Calculated properties

RPBE//r2SCAN+rVV10 gives the removal of one surface atom as AlCl3(g) on initially bare α-Al2O3(0001), after adsorbing 7.3 HCl per nm² (1.37 nm² cell) (remark: not checked against measurements; a rebuilt layer, which a real surface needn't reach; an upper bound) a ΔE_rem (minimum over sites found, any ligands supplied by the surface) of 0.22 eV.
r2SCAN+rVV10 predicts that the removal of one surface atom as SiF(g) on partially F-substituted Si(100)-(2×1):H (one H per dimer atom, 6.8 H nm⁻² exchanged for F) (1.18 nm² surface cell) (remark: not checked against measurements; an upper bound) has a ΔE_rem (minimum over sites found, any ligands supplied by the surface) of 6.08 eV.
RPBE//r2SCAN+rVV10 predicts that the removal of one surface atom as AlO(g) on initially bare Al(110), after adsorbing 17.8 O per nm² (0.90 nm² cell) (remark: not checked against measurements; a rebuilt layer, which a real surface needn't reach; an upper bound) has a ΔE_rem (minimum over sites found, any ligands supplied by the surface) of 5.93 eV.
RPBE//r2SCAN+rVV10 gives the removal of one surface atom as ZnCl2(g) on initially bare amorphous InGaZnO4, after replacing 0.9 O per nm² by 2 Cl each (1.16 nm² cell) (remark: not checked against measurements; an upper bound; one patch of a glass that a learned potential made) a ΔE_rem (minimum over sites found, any ligands supplied by the surface) of 2.78 eV.
rev-vdW-DF2//r2SCAN+rVV10 gives the removal of one surface atom as InBr3(g) on bixbyite-type In2O3(111) with 3.4 HBr per nm² adsorbed on the clean surface (1.78 nm² surface cell) (remark: not checked against measurements; an upper bound) a ΔE_rem (minimum over sites found, any ligands supplied by the surface) of 4.71 eV.
RPBE//r2SCAN+rVV10 predicts that the removal of one surface atom as GeBr4(g) on Si0.5Ge0.5(100)-(2×1), with one H on each dimer atom, after replacing 3.3 H per nm² by Br (1.23 nm² surface cell) (remark: not checked against measurements; an upper bound; one random arrangement of the alloy) has a ΔE_rem (minimum over sites found, any ligands supplied by the surface) of 5.96 eV.
rev-vdW-DF2//r2SCAN+rVV10 gives the removal of one surface atom as RuCl4(g) on Cl/Ru(0001) with 11.9 Cl atoms nm⁻² adsorbed on the originally clean surface (0.76 nm² surface cell) (remark: not checked against measurements; an upper bound) a ΔE_rem (minimum over sites found, any ligands supplied by the surface) of 4.09 eV.
rev-vdW-DF2//r2SCAN+rVV10 predicts that the removal of one surface atom as Cu(g) on F/Cu(111) with 18.2 F atoms nm⁻² adsorbed on the originally clean surface (0.66 nm² surface cell) (remark: not checked against measurements; a rebuilt layer, which a real surface needn't reach; an upper bound) has a ΔE_rem (minimum over sites found, any ligands supplied by the surface) of 3.45 eV.